Simulation summary

BaSn3Te4 in Pm-3m / DFT-PBEsol (remark: doubtful: the cell and its end members may not have kept one structure) / alloy formation enthalpy from the Fm-3m parent compounds SnTe and BaTe: 88.17 meV/atom